Simulation summary

Q: What does r2SCAN + one-dimensional multiphonon theory with HSE06 coupling give for the C–Si complex (CO–SiHf) in baddeleyite-type hafnium oxide (on O bonded to 4 Hf at 2.20 Å on average, magnetization 0 μB per cell at charge 0 and 1 μB per cell at charge -1) (remark: it has rearranged away from the named sites; one charge is never the lowest (negative U); a lower electronic state was found; one vibration describes it poorly; the host also self-traps holes; other routes probably dominate; such values missed their lab check badly, and real capture can be far faster)?
A: The σp (direct multiphonon, 300 K, q = -1) is 9.9e-16 cm².

Q: What does r2SCAN+rVV10 give for the reaction Zn-O-H* + SiH(NMe2)3 → Zn-O-SiH(NMe2)2* + HNMe2 (next cycle's ligand exchange; following O-H* + ZnMe2 → O-ZnMe* + CH4 and then O-ZnMe* + H2O → O-Zn(OH)* + CH4; the grafted Zn is bonded to one O and one OH of the surface) on α-cristobalite SiO2(101) at a hydroxyl coverage of 4.9 nm⁻² (one OH per silanol Si) (in-plane supercell area of 1.63 nm²) (remark: the reference surface relaxed to a lower form; so low a frequency is only rough)?
A: The lower bound on the imaginary barrier frequency ω‡ is 44 cm⁻¹.